formula; case; method; remark; ΔE‡ relative to the adsorbed reactants [eV]; E(TS) − E(separated reactants) [eV]; Ea,rev [eV]
a-SiO2 with 2.1 OSiMe3/nm² and 2.1 OH/nm²; etch step (*O)3Si(OSi(CH3)3) + HCl(g) → (*O)2SiCl(OSi(CH3)3) + *OH (HCl breaking the Si-O back bond), at the Si that starts bonded to O at 1.59, O at 1.61, O at 1.65 and O at 1.65 Å, whose 1.65 Å bond breaks, 1.45 nm² cell; rev-vdW-DF2//r²SCAN+rVV10; "r2SCAN+rVV10 missed its lab check on barriers; one patch of a glass that a learned potential made; one site of one small amorphous model"; 1.49; 1.13; 2.05